Computed values

Calculations on tetragonal (P42/nmc) Hf0.5Zr0.5O2 with La on 6.25% of the cation sites and H on 3.12% of the anion sites (stress-free, one quasi-random Hf15Zr15La2O62H2 cell) with r2SCAN+rVV10 (remark: this method missed its lab check) yield an energy relative to the polar orthorhombic Pca2_1 phase of 45.8 meV per formula unit.

With r2SCAN ΔSCF on r2SCAN+rVV10 geometries, we obtain for a Cl atom (in a molecule with no bond to the surface; bonded to 2 F) of intact adsorbed ClF3 on fluorinated monoclinic HfO2(-111), with 18.3 F per nm² (coverage 0.76 per nm²) (remark: its lab check passed, but had no case like this; the surface is metastable, as it has a lower form; partly dissociated, with a bond stretched by over 18%; a bond of the surface opens; less sure, as electrons probably drifted into a level that the hole pulls down; a charge-transfer final state, so the main line may lie higher; functionals disagree widely) a Cl 2p3/2 binding energy (referenced to the vacuum level of the adsorbate-free surface, calibrated to one measured line) of 212.23 eV.

Calculations on Au on Ga's site in Ga7AlAs8 in F-43m (an ordered alloy, on the 4a site with 4 As neighbours at a mean 2.46 Å) with DD-RSH-CAM (remark: this charge state isn't settled) yield a minimum Au–As interatomic distance in charge state +1 of 2.47 Å, a displacement of Au from the lattice site in charge state +1 of 0.05 Å, a minimum Au–As interatomic distance in charge state 0 of 2.47 Å, a displacement of Au from the lattice site in charge state 0 of 0.06 Å, a minimum Au–As interatomic distance in charge state -1 of 2.48 Å and a displacement of Au from the lattice site in charge state -1 of 0.06 Å.

With r2SCAN + T-matrix and Boltzmann transport, we obtain for Na substituting for In (Na_{In}) in indium gallium zinc oxide in No. 160 (RTA, T = 300 K, defect concentration 1×10²⁰ cm⁻³, charge state 0, ordered model) (remark: this method missed its lab check; the real, disordered material conducts heat much less well) a vibrational frequency below which modes carry 50% of the phonon heat flux of 1.3 THz and a phonon MFP Λ at κ_cum/κL = 50% of 190 nm.

With r2SCAN on HSE06 geometries, we obtain for F on O's site next to a vacancy of Zr in ZrSiO4 in I41/amd (charge 0, spin 1/2, about C1 symmetry, nucleus: Zr with 8 O at 2.13 to 2.28 Å, 4.16 Å from the atom with the most spin) (remark: this charge is never the stable one) a quadrupolar coupling constant of ⁹¹Zr of -15.8 MHz and a Voronoi atomic spin population ρ of 0.000 electrons.

With transition-state theory on r2SCAN+rVV10, we obtain for the reaction Si-C + HBr → Si-Br + H-C of one molecule with one Si-C bond in amorphous silicon oxycarbide with 9% C and no H (modelled as Si42C10O64) (at one 1.85 Å bond picked as typical, with the attacked Si bonded to 3 O and 1 C, and the leaving C to 4 Si at angles of 106°, 114° and 122° to the bond) (remark: not checked against measurements; the glass is a bond-switching model; the highest of 3 saddles; rough, as the saddle's unstable mode wasn't resolved; a higher saddle may lie on the way; the search may have missed a lower form; no tunnelling or back reaction) a log10(A/s⁻¹) at 25 °C (ZPE term included in A) of 10.1, a log₁₀ of the elementary-step rate constant in s⁻¹ once the molecule has reached the bond, at 400 °C of -11.7, a reaction rate per bond at 400 °C in equilibrium with a gas reservoir at 1 bar (log10 of the value in s⁻¹) of -14.9, a log10(A/s⁻¹) at 400 °C (ZPE term included in A) of 10.6, a log₁₀ of the elementary-step rate constant in s⁻¹ once the molecule has reached the bond, at 900 °C of -2.1 and a reaction rate per bond at 900 °C in equilibrium with a gas reservoir at 1 bar (log10 of the value in s⁻¹) of -6.4.

Calculations on monolayer PtSSe on monolayer PtSe2, Se-Pt-S from the bottom, in AbC BcA stacking (site letters run upward, cations lowercase and anions uppercase, layers constrained to equal in-plane lattice constants) with HSE06-D3(BJ) on r2SCAN+rVV10 geometries (remark: not checked against measurements; sensitive to the layer spacing, which this method didn't relax) yield a ΔE relative to AbC AbC stacking of 46.74 meV per unit cell.

Calculations on an isolated slab with 8 metal-atom layers built from bulk ferroelectric Pca21 Hf0.5Zr0.5O2 in the (011) orientation (spontaneous polarization along c, Hf/Zr/Hf/Zr plane sequence, 3 H2O/37 Å² adsorbed on each face, 1 H⁺/37 Å² shifted from the + face to the − face) with one-shot HSE06 on r2SCAN+rVV10 orbitals and geometries (remark: not checked against measurements; the bare film is only metastable; some molecules are loosely bound and turn easily; sensitive to the arrangement of H) yield a change in ionization potential relative to the bare film (from the bulk VBM, averaged over both surfaces) of 0.12 eV.